Simulation summary

r2SCAN+rVV10 run on monoclinic ZrO2, space group P21/c, doped with cobalt (9.38% of cation sites) and containing 4.69% compensating oxygen vacancies, zero pressure, one Zr29Co3O61 SQS (remark: not checked against measurements) finished: B_VRH = 182 GPa, shear modulus (Voigt–Reuss–Hill average) = 80 GPa